compound & system & functional & remark & solute binding energy relative to a substitutional site in bulk Al₃Sc, negative if bound [eV] \\
\hline
Sc_Al at the Σ5 (310)[001] STGB in L1₂ Al₃Sc & substituting on the most open Al site, one antisite atom per 1.06 nm² & r2SCAN meta-GGA & not checked against measurements & -0.23 \\